Simulation summary

Formula & Space group & System & Theory & Remark & E$_{surf}$ [J/m²] \\
\hline
NbAu$_2$ & Cmcm, no. 63 & (001) facet, d$_{slab}$ = 9.6 Å & r2SCAN+SOC & doubtful: it includes the strain energy of another functional's geometry & 1.11 \\
FeSeS & P2$_1$3, no. 198 & (001) facet, d$_{slab}$ = 8.3 Å & PBEsol & - & 1.22 \\
PtCu$_2$ & P-3m1, no. 164 & (10-10) facet, d$_{slab}$ = 4.6 Å & TM & doubtful: it includes the strain energy of another functional's geometry & 2.26 \\
Zr$_6$GeSb$_2$ & P-62m, no. 189 & (10-10) facet, d$_{slab}$ = 19.5 Å & r2SCAN+SOC & doubtful: it includes the strain energy of another functional's geometry & 1.57 \\
Pd$_2$InSb & P2$_1$/c, no. 14 & (010) facet, d$_{slab}$ = 9.4 Å & SevenNet-l3i5 (machine-learned potential) & - & 0.66 \\
Au$_2$CuSn$_3$ & C2/m, no. 12 & (100) facet, d$_{slab}$ = 6.5 Å & PET-OMAD-S (machine-learned potential) & - & 0.90 \\
Cs$_2$GeCl$_5$Br & I4mm, no. 107 & (100) facet, d$_{slab}$ = 7.3 Å & PBEsol & - & 0.10 \\
Ba$_5$AgZn$_4$ & P4/mmm, no. 123 & (110) facet, d$_{slab}$ = 8.5 Å & HISS & doubtful: it includes the strain energy of another functional's geometry & 0.44 \\